Computed values

Formula, Space group, System, Method, Remark, Result, lab value
SrCaHfRuO6, "I-4, No. 82", -, PBE, -, magnetic moment 0.20 μB per atom, -
FePtPdNi, "Pmmm, No. 47", -, PBE, -, density of states within about 0.2 eV of the Fermi energy 0.843 states/eV per atom; average Fermi velocity 3.225 10⁵ m/s; electron spin polarization in an energy window around E_F -54.14 %; highest spin moment of any atom 3.179 Bohr magnetons, -
HfZrCl8, "P-1, No. 2", (100) in-plane biaxial strain of -2.4%, PET-MAD-S 1.6+D3(BJ) (machine-learned potential), -, volume per atom 26.6 Å³ per atom, -
MgAlSe2I, "P2/m, No. 10", +1.8% shear deformation between [001] and [010], PBEsol, -, "computed direct gap E_g,dir 1.362 eV", -
stannite-type Cu2FeSnSe4, -, -, PBE, -, volumetric mass density 5.421 g/cm³; mean nearest-neighbour distance 2.455 Å; cell length a 5.778 Å; lattice parameter c 11.33 Å; mean Fe-site bond distance (CN = 4) 2.420 Å, "density 5.59 g/cm³ (tetragonal, X-ray density), a = 5.704 Å (tetragonal)"
cristobalite-type BPO4, I-4, -, PET-OMAD-S (machine-learned potential), -, elastic tensor component C44 64.62 GPa; ν (Hill average) 0.103; longitudinal wave velocity of the polycrystalline aggregate 7.030 km/s; transverse wave speed c_T in a polycrystalline solid 4.676 km/s; θ_D^el 690.6 K, -
In2AlAs3, "I-4m2, No. 119", (110) in-plane biaxial strain of -2.4%, PBE, -, volume per atom 26.7 Å³ per atom, -
AlBN2, "P-6m2, No. 187", -, HSE06@PBE, -, "computed direct gap E_g,dir 4.475 eV", -
In2B2P3As, "Pm, No. 6", -, PET-OMat-S (machine-learned potential), without LO-TO splitting, highest-frequency Γ mode without LO–TO splitting 654 cm-1, -
TaNbS5, "P2/m, No. 10", -, LDA, doubtful, hole effective mass m_h* harmonically averaged over directions 0.864 m0, -
SnSi4Ge5, "Cm, No. 8", -2% uniaxial strain parallel to [001], r²SCAN, -, energy relative to the unstrained structure 4.841 meV atom⁻¹; stress along the uniaxial loading direction (positive for tension) -3.305 GPa, -
Ge3Si5C4, "Pm, No. 6", (100) in-plane biaxial strain of -2.4%, r²SCAN, -, computed VBM–CBM gap 0.00 eV, -